r2SCAN+rVV10 predicts that rhombohedral Ba3La2Ge2Te4 [R3m, #160] has a theoretical density of 5.76 g/cm3, a decomposition energy (negative if stable) of 99 meV atom⁻¹, a cohesive energy of 4.65 eV per atom and a N(EF) of 0.33 per eV per atom. r2SCAN+rVV10 gives trigonal barium praseodymium selenide BaPr2Se3 [P-3m1, #164] a theoretical density of 6.14 g/cm3, a decomposition energy (negative if stable) of 11 meV atom⁻¹ and a N(EF) of 0.36 per eV per atom. r2SCAN meta-GGA gives Dy4Mg2ZrGeO12 [P-1] a theoretical density of 7.57 g/cm3 and a decomposition energy (negative if stable) of 32 meV atom⁻¹. r2SCAN meta-GGA gives trigonal copper zinc sulfide Cu4ZnS5 [P3m1, #156] a theoretical density of 4.57 g/cm3, a decomposition energy (negative if stable) of 14 meV atom⁻¹, a cohesive energy of 3.60 eV per atom and a N(EF) of 0.40 per eV per atom. r2SCAN+U predicts that tetragonal AgPb2Mg2V3O12 [I41/acd, #142] has a theoretical density of 5.86 g/cm3 and a decomposition energy (negative if stable) of -1 meV atom⁻¹. r2SCAN+rVV10 predicts that hexagonal HgCd2 intermetallic [P63/mmc, #194] has a theoretical density of 10.60 g/cm3, a decomposition energy (negative if stable) of 36 meV atom⁻¹, a cohesive energy of 1.11 eV per atom and a N(EF) of 0.31 per eV per atom. r2SCAN+rVV10 predicts that cubic cesium indium chloride Cs3In5Cl12 [Im-3m, #229] has a theoretical density of 3.79 g/cm3, a decomposition energy (negative if stable) of 89 meV atom⁻¹, a cohesive energy of 3.14 eV per atom and a N(EF) of 0.16 per eV per atom. r2SCAN+U predicts that rhombohedral Ni2O(O2) [R-3m, #166] has a theoretical density of 5.88 g/cm3. In experiments on Ni2O(O2) (phase not stated), the density is 4.8 g/cm³. r2SCAN+rVV10 gives tetragonal barium zinc tin arsenide BaZnSnAs [I4/mmm, #139] a theoretical density of 6.06 g/cm3, a decomposition energy (negative if stable) of 86 meV atom⁻¹, a cohesive energy of 3.32 eV per atom and a N(EF) of 0.28 per eV per atom. r2SCAN meta-GGA predicts that tetragonal barium iron germanide BaFe2Ge2 [I4/mmm, #139] has a theoretical density of 6.04 g/cm3, a decomposition energy (negative if stable) of 149 meV atom⁻¹, a cohesive energy of 4.06 eV per atom and a N(EF) of 0.16 per eV per atom. optB86b-vdW gives β-AgI [P63mc] a theoretical density of 5.59 g/cm3 and a decomposition energy (negative if stable) of 18 meV atom⁻¹. Experiment gives AgI (P63mc) a density of 5.683 g/cm³ (α (hexagonal), 303 K). r2SCAN meta-GGA predicts that NiAs-type iron mononitride [P63/mmc, #194] has a theoretical density of 6.69 g/cm3, a decomposition energy (negative if stable) of 172 meV atom⁻¹, a cohesive energy of 4.70 eV per atom and a N(EF) of 0.26 per eV per atom.